{"formula": "Pb3Sn", "sg": "C2/m", "xc": "PET-OMAD-S (machine-learned potential)", "remark": "doubtful", "ΔEf [eV per atom]": 0.00}
{"formula": "BaSrHfPbO6", "sg": "F-43m, No. 216", "xc": "PBEsol", "ΔEf [eV per atom]": -2.60}